DFT results

DFT (PBEsol) run on Fr2Rb3KH6 (space group Cm) finished: compression modulus = 12 GPa